Simulation summary

Compound & Case & Method & Ionisation energy [eV] \\
\hline
InS & sheet, two layers, parallel, S over S & PBE+D3(BJ) & 6.18 \\